First-principles data

V₂CB, (110) surface slab, parent-cubic {100} orientation, thickness of about 8 Å, with replacement of the outermost vanadium by chromium by DFT (PBE) => work function 4.79 eV
SnInAg₂ (010) (P2₁/m, #11), 9.8 Å thick film by DFT (PBEsol) => work function 4.22 eV
MoTaN₂ (101̄0) (P3̄m1, #164), 7.5 Å thick film by DFT (PBE) => work function 4.42 eV
Ba3Al3SiGe2 (R32), (10-10) surface, 8.7 Å film by DFT (PBEsol) => work function 2.84 eV